Relaxed structures from a DFT study of these cases:
- bis(ethylbenzene)molybdenum adsorbed on a full inhibitor layer of butylphosphonic acid (bound by BuPO3H2 → PC4H10O3* + ½ H2; 5.9 per nm²) on bare Mo(110)
- the reaction [C4H10O3P]* + Mo(PhEt)2 → [C4H10O3P]Mo(PhEt)* + PhEt (Mo(PhEt)2 = bis(ethylbenzene)molybdenum) at a full inhibitor layer of butylphosphonic acid (bound by BuPO3H2 → PC4H10O3* + ½ H2; 5.9 per nm²) on bare Mo(110)
- the reaction Mo(PhEt)2 → Mo(PhEt)* + PhEt* (Mo(PhEt)2 = bis(ethylbenzene)molybdenum) at a full inhibitor layer of butylphosphonic acid (bound by BuPO3H2 → PC4H10O3* + ½ H2; 5.9 per nm²) on bare Mo(110)
- the reaction Mo(PhEt)2 → C16H19Mo* + H* (by C-H scission; Mo(PhEt)2 = bis(ethylbenzene)molybdenum) at a full inhibitor layer of butylphosphonic acid (bound by BuPO3H2 → PC4H10O3* + ½ H2; 5.9 per nm²) on bare Mo(110)
- bis(ethylbenzene)molybdenum adsorbed on a full inhibitor layer of butylphosphonic acid (bound by BuPO3H2 → PC4H10O3* + ½ H2; 5.9 per nm²), less one molecule per cell, on bare Mo(110)
- the reaction Mo(PhEt)2 → C16H19Mo* + H* (by C-H scission; Mo(PhEt)2 = bis(ethylbenzene)molybdenum) at a full inhibitor layer of butylphosphonic acid (bound by BuPO3H2 → PC4H10O3* + ½ H2; 5.9 per nm²), less one molecule per cell, on bare Mo(110)
- the reaction [C4H10O3P]* + Mo(PhEt)2 → [C4H10O3P]Mo(PhEt)* + PhEt (Mo(PhEt)2 = bis(ethylbenzene)molybdenum) at a full inhibitor layer of butylphosphonic acid (bound by BuPO3H2 → PC4H10O3* + ½ H2; 5.9 per nm²), less one molecule per cell, on bare Mo(110)
- the reaction Mo(PhEt)2 → Mo(PhEt)* + PhEt* (Mo(PhEt)2 = bis(ethylbenzene)molybdenum) at a full inhibitor layer of butylphosphonic acid (bound by BuPO3H2 → PC4H10O3* + ½ H2; 5.9 per nm²), less one molecule per cell, on bare Mo(110)

They can include metastable forms and reference structures, such as a clean host or a free molecule. Learned potentials proposed many of the starting structures, and made any amorphous part.

A slab (C48H100Mo89O24P8), relaxed in r2SCAN+rVV10 with the first 44 atoms held:
269
Lattice="12.9631 0 0 -6.1003 11.8623 0 0 0 35" pbc="T T F"
Mo 6.482 0 6
Mo 9.15 0.539 6
Mo 11.819 1.078 6
Mo 1.525 1.618 6
Mo 4.194 2.157 6
Mo 6.863 2.696 6
Mo 9.532 3.235 6
Mo -0.762 3.774 6
Mo 1.906 4.314 6
Mo 4.575 4.853 6
Mo 7.244 5.392 6
Mo -3.05 5.931 6
Mo -0.381 6.47 6
Mo 2.288 7.01 6
Mo 4.957 7.549 6
Mo 7.625 8.088 6
Mo -2.669 8.627 6
Mo 0 9.166 6
Mo 2.669 9.706 6
Mo 5.338 10.245 6
Mo -4.957 10.784 6
Mo -2.288 11.323 6
Mo 0 0 8.223
Mo 2.669 0.539 8.223
Mo 5.338 1.078 8.223
Mo 8.007 1.618 8.223
Mo 10.676 2.157 8.223
Mo 0.381 2.696 8.223
Mo 3.05 3.235 8.223
Mo 5.719 3.774 8.223
Mo 8.388 4.314 8.223
Mo -1.906 4.853 8.223
Mo 0.763 5.392 8.223
Mo 3.431 5.931 8.223
Mo 6.1 6.47 8.223
Mo 8.769 7.01 8.223
Mo -1.525 7.549 8.223
Mo 1.144 8.088 8.223
Mo 3.813 8.627 8.223
Mo 6.482 9.166 8.223
Mo -3.813 9.706 8.223
Mo -1.144 10.245 8.223
Mo 1.525 10.784 8.223
Mo 4.194 11.323 8.223
Mo 4.569 4.865 10.421
Mo 7.242 5.376 10.437
Mo 2.287 7.01 10.438
Mo 4.951 7.55 10.447
Mo 7.632 8.091 10.43
Mo -2.667 8.62 10.444
Mo 5.348 10.246 10.442
Mo -2.285 11.328 10.444
Mo 6.491 0.008 10.489
Mo 9.156 0.531 10.501
Mo 11.816 1.08 10.468
Mo 1.525 1.614 10.452
Mo 4.199 2.152 10.451
Mo 6.88 2.7 10.485
Mo 9.526 3.228 10.487
Mo -0.759 3.767 10.451
Mo 1.896 4.317 10.465
Mo 9.917 5.912 10.461
Mo -0.391 6.474 10.455
Mo -0.002 9.165 10.477
Mo 2.668 9.721 10.468
Mo -4.956 10.794 10.456
Mo 5.723 3.821 12.518
Mo 8.786 6.978 12.488
Mo 2.724 0.6 12.591
Mo 5.261 1.12 12.642
Mo 0.423 2.66 12.631
Mo 3 3.302 12.566
Mo -1.903 4.877 12.585
Mo 0.734 5.435 12.617
Mo 3.481 5.916 12.591
Mo 6.025 6.455 12.573
Mo 1.148 8.093 12.568
Mo 3.805 8.614 12.597
Mo 6.561 9.104 12.556
Mo -3.869 9.71 12.613
Mo -1.143 10.284 12.553
Mo 4.265 11.286 12.636
Mo 6.872 11.796 12.637
Mo 8.064 1.577 12.666
Mo 10.742 2.193 12.673
Mo 8.367 4.308 12.739
Mo -1.586 7.55 12.736
Mo 1.464 10.795 12.752
O 5.511 2.607 14.411
O 6.411 7.819 14.395
O -1.376 8.965 14.404
O 3.298 4.878 14.548
O 8.471 5.863 14.477
O 7.9 0.049 14.634
O 8.028 2.94 14.568
O -1.99 6.11 14.603
O 1.127 9.136 14.581
O 0.576 2.434 14.838
O 4 8.441 14.832
O -3.848 9.95 14.805
O 4.246 11.33 14.751
O 2.486 0.64 14.912
H 1.842 1.422 14.944
O 10.993 2.403 14.88
O 0.842 5.429 14.852
O -5.891 11.51 14.958
H -0.487 11.34 15.157
P 6.687 3.023 15.309
H 7.004 5.142 15.28
P -0.197 9.26 15.337
P 9.663 6.23 15.39
H 3.021 7.498 15.441
P 5.391 8.282 15.449
H -3.591 8.453 15.432
P -4.462 11.209 15.382
P 2.226 5.408 15.506
H 6.087 10.379 15.541
H -0.177 4.721 15.646
P 3.018 11.709 15.555
P -0.688 2.633 15.679
H 9.897 1.801 15.759
O 6.505 4.499 15.84
O -0.433 10.714 15.925
O -3.519 7.648 16.018
O 2.552 6.832 16.053
O 5.877 9.595 16.13
O -0.671 4.077 16.27
O 9.368 1.175 16.352
H -0.495 7.219 16.396
H 6.685 1.013 16.5
H 9.501 4.169 16.501
H 5.034 6.193 16.506
H 2.445 9.601 16.474
C 6.591 2.056 16.803
H 1.886 3.449 16.818
C 5.438 7.153 16.831
C -0.212 8.207 16.78
H 11.974 0.608 16.856
H 4.435 2.201 16.89
C 9.679 5.191 16.852
C 2.816 10.534 16.898
C 2.268 4.451 17.03
H 6.509 7.002 17.007
H 0.826 8.109 17.108
C -0.675 1.609 17.157
H -2.252 5.2 17.203
H 3.854 10.341 17.19
H -3.069 10.926 17.203
C -4.13 11.203 17.155
H 3.332 4.342 17.265
H 7.462 2.286 17.421
H 1.923 0.38 17.489
H 0.372 1.539 17.466
C 5.29 2.267 17.573
H -2.146 8.724 17.607
H 7.702 5.409 17.724
H 8.08 9.269 17.743
H 0.493 5.313 17.898
H 3.704 7.806 17.94
C -1.11 8.633 17.943
H 0.963 11.089 17.861
H 10.445 2.363 17.996
H 5.276 3.275 18.005
C 8.746 5.557 18.009
H 6.947 10.575 17.994
C 4.768 7.636 18.116
C -4.959 10.312 18.071
C 2.017 10.975 18.12
H 5.024 0.24 18.213
C 1.522 5.103 18.196
C 11.452 2.115 18.332
H 8.867 6.616 18.262
H -0.8 9.617 18.309
H 1.985 6.069 18.425
H 5.201 8.596 18.418
H 8.467 0.094 18.459
C 5.13 1.227 18.677
H -1.075 3.037 18.729
H -1.297 6.628 18.675
H 4.562 5.651 18.922
H 1.847 8.98 18.907
H 10.958 0.137 18.998
H 3.03 1.652 18.987
H 8.946 3.642 18.959
C -1.023 7.612 19.072
H 1.166 3.228 19.189
C 9.062 4.697 19.23
C 4.951 6.627 19.242
H 6.048 1.185 19.277
C 2.152 9.972 19.261
C 11.356 1.063 19.433
H 6.023 6.485 19.412
H 0.022 7.523 19.39
C 1.5 4.24 19.453
H 10.121 4.82 19.489
H 3.209 9.877 19.537
C -4.521 10.426 19.525
C 3.943 1.522 19.575
H -3.454 10.191 19.607
H 12.363 0.821 19.795
H 2.52 4.129 19.837
H -4.628 11.466 19.857
H -2.954 7.952 19.994
H 4.104 2.441 20.144
H 7.662 8.478 20.069
H 7.147 4.794 20.245
H -0.433 4.912 20.162
H 0.276 10.47 20.226
H 3.763 0.723 20.297
H 9.451 1.683 20.265
C -1.899 7.929 20.273
C 8.202 5 20.446
H 3.195 7.124 20.419
C 7.627 9.511 20.428
H 6.577 9.816 20.439
C 0.59 4.807 20.534
C 4.28 7.047 20.541
C 1.333 10.353 20.484
C 10.477 1.502 20.597
H 8.284 6.051 20.74
H -1.648 8.904 20.703
H 0.925 5.798 20.854
H 4.643 8.024 20.872
H 1.673 11.301 20.91
H 10.847 2.43 21.042
H -1.778 7.179 21.058
H 6.24 2.784 21.348
H 8.502 4.389 21.3
H 4.48 6.332 21.342
H 1.401 9.591 21.264
H 10.442 0.745 21.383
H 0.563 4.167 21.418
H 7.992 9.52 21.457
H 2.328 2.392 21.599
H 5.549 0.417 21.75
H -0.04 1.066 22.3
H 3.09 4.678 22.259
H -3.875 11.837 22.25
C 6.208 2.393 22.358
C 5.821 1.049 22.587
C 2.513 2.621 22.642
H 6.708 11.217 22.723
C 0.245 0.318 23.043
C 2.943 3.917 23.016
C 1.766 0.27 23.2
H 6.836 4.255 23.284
H -1.285 10.577 23.279
C 6.554 3.222 23.453
H 1.209 10.154 23.502
C 2.311 1.607 23.616
Mo 4.452 2.403 23.818
C 5.753 0.521 23.901
H -4.052 11.376 23.938
H -0.235 0.592 23.985
C -0.711 10.945 24.136
C 3.184 4.214 24.378
C 0.528 10.073 24.351
H 0.256 9.023 24.473
H 3.531 5.2 24.667
C 6.498 2.708 24.77
C 6.093 1.367 24.991
C 2.553 1.919 24.978
H -1.366 10.875 25.009
H 1.072 10.39 25.242
C 2.996 3.211 25.36
H 6.737 3.347 25.612
H 2.416 1.151 25.732
H 6.029 0.982 26.004
H 3.194 3.428 26.403
